First-principles data

r2SCAN+U and HSE06 run on α-CoSO4 finished: electronic permittivity = 2.91, ionic permittivity = 4.39, refractive index = 1.71, birefringence = 0.027, reflectance below the gap = 0.068, electronic polarisability = 6.23 Å³ per formula unit
HSE run on Gd6CoCl10 (P-1, No. 2) finished: electronic permittivity = 4.90, refractive index = 2.21, birefringence = 0.275, reflectance below the gap = 0.143, electronic polarisability = 63.1 Å³ per formula unit